First-principles data

Crystal	System	Functional	Remark	Result
polar orthorhombic (Pca21) HfO2	(011) film at +1% biaxial strain	DFT (PBEsol)	not checked against measurements	unit-cell dimension a 5.281 Å; lattice parameter b 5.019 Å; c 5.049 Å
AlMe3 adsorbed on hydroxylated α-Al2O3(0001), with 15.3 bridging OH per nm²	coverage 0.73 per nm², intact	RPBE-D3//r2SCAN+rVV10	not checked against measurements; counts from the monomer, though the vapour can be largely dimers	binding energy to the surface (negative if bound) -1.49 eV